DFT results

GGA-PBEsol predicts that MoWO6 (Cmm2) has an E_f of -2.09 eV/atom.

SevenNet-0 (machine-learned potential) gives La3As2O (Immm) an E_f of -1.89 eV/atom.